Computed values

formula  symmetry  case  theory  remark  result
α-quartz silicon dioxide  P3₂21  native Si interstitial (Siᵢ), charge +3, spin 1/2, about C1 symmetry, nucleus: O with 2 Si at 1.60 to 1.64 Å, 3.02 Å from the atom with the most spin  HSE06  this charge is never the stable one  ¹⁷O Fermi contact term -27.7 MHz; b(¹⁷O) in A∥ = a + 2b -4.05 MHz; ¹⁷O NQCC -5.04 MHz; asymmetry parameter η 0.47; spin-up minus spin-down electron count in the atom's Voronoi cell 0.037 electrons; l = 0 projected spin population in the atom's PAW sphere 0.003 electrons
ferroelectric orthorhombic hafnia  -  H interstitial (Hᵢ), charge 0, spin 1/2, about C1 symmetry, nucleus: O with 4 Hf at 2.11 to 2.25 Å, 2.58 Å from the atom with the most spin  DD-PBE0 on HSE06 geometries  this charge is never the stable one; the electron may be partly the host's own  ¹⁷O Fermi contact term -10.9 MHz; b(¹⁷O) in A∥ = a + 2b -3.58 MHz; ¹⁷O NQCC -1.33 MHz; spin-up minus spin-down electron count in the atom's Voronoi cell 0.034 electrons
alpha-Al2O3  R-3c  vacancy of Al, charge +1, spin 1, about C1 symmetry, nucleus: O with 4 Al at 1.86 to 2.07 Å, 2.28 Å from the atom with the most spin  r2SCAN on HSE06 geometries  the state is in doubt; in a test radical the isotropic part was over 25% off the all-electron value  ¹⁷O Fermi contact term -20.3 MHz; b(¹⁷O) in A∥ = a + 2b -13.4 MHz